Computed values

Formula	Space group	System	Theory	Remark	Result	expt.
orthorhombic Sr2Pt5Ag5	Pmmm	Al_Pt (next to 5 Ag and 3 Pt), 1 in 10	SevenNet-l3i5 (machine-learned potential)	-	energy of substitution -0.82 eV	-
cubic Ta2WMn(110) surface	Fm-3m	11.1 Å film	r2SCAN	doubtful	surface energy 2.67 J/m^2	-
trigonal MoAlN2	P3m1	C_N (next to 3 Al and 1 Mo), 25% C	AM05	-	density of electronic states g(E) within roughly 0.4 eV on either side of the Fermi level 0.448 states/eV per atom	-
orthorhombic GdSeO3Cl	Pnma	-	r2SCAN	-	largest on-site spin moment 6.914 Bohr magnetons	-
tetragonal Pt2CuAl	P4/mmm	Sc_Cu, 1 in 8	SG4	-	density of electronic states g(E) within roughly 0.4 eV on either side of the Fermi level 0.260 states/eV per atom	-
triclinic In6AlAs5Sb2	P1	neutral V_As (site 5 of 5), 28-atom cell, from the pure elements	SG4	doubtful: it includes the strain energy of another functional's geometry	ΔE_f 2.14 eV	-
orthorhombic rubidium metavanadate (RbVO3)	Pbcm	(010) surface plane, 22.6 Å film	PET-OMAD-S (machine-learned potential)	-	surface energy 0.21 J/m^2	-
monoclinic Li2CdSiTe3Se	Cm	-	PBEsol	doubtful	electron effective mass 0.23 m_0	-
Ba2CoAgN	P4/mmm	Fe substituting for Co, 1 in 6	r2SCAN	doubtful: the cells may differ in a second way, such as a distortion that only some of them made, so their differences needn't come from the stated change	energy of substitution -1.13 eV	-
tetragonal Hf2PdCu2(101) surface	P4/mbm	12.3 Å film	r2SCAN	-	mean nearest-neighbour (NN) spacing 2.538 angstrom; distance between the top and bottom atomic planes of the slab 11.64 angstrom; closest atom–atom distance 2.356 angstrom	-
trigonal Ba3Sc2NbO9	P-3m1	neutral V_Sc, 30-atom cell, from the pure elements	SevenNet-l3i5 (machine-learned potential)	-	ΔE_f 12.97 eV	-
monoclinic Ge4Si	C2/m	-	PBEsol	-	atomic volume 22.2 Å³/atom	-
monoclinic Zr3Ni2Si4(010) surface	C2/m	7.8 Å film	HSE06	doubtful: it includes the strain energy of another functional's geometry	surface energy 2.08 J/m^2	-
tetragonal TiCo2Ni3Al4	P4mm	-	vdW-DF2	-	density of electronic states g(E) within roughly 0.4 eV on either side of the Fermi level 0.663 states/eV per atom	-
Li2O	Pnma	Ir substituting for Li (3-fold site), 12.5% Ir	HSE06	-	computed largest E_g near the Fermi energy 0.300 eV; computed HOMO-LUMO gap 0.300 eV	undoped Li2O (Fm-3m): band gap = 8.0 eV (single crystal)
cubic Pd6Cu2B	Fm-3m	Ag_Pd, 1 in 24	LDA	doubtful: it includes the strain energy of another functional's geometry	energy of substitution 0.40 eV	-